r2SCAN+rVV10 predicts that the reaction MoCl5 → MoCl4* + Cl* at a full inhibitor layer of bis(dimethylamino)dimethylsilane (bound by SiMe2(NMe2)2 → SiC4H12N* + C2H6N*; 1.1 per nm²), less one molecule per cell, on bare TiN(100) (1.78 nm² cell) has a Bader atomic charge of the Ti atom taking part in the reaction, at the transition state of 1.92 e, a Bader atomic charge of the Mo atom taking part in the reaction, at the transition state of 1.36 e and a Bader atomic charge of the Cl atom taking part in the reaction, at the transition state of -0.69 e.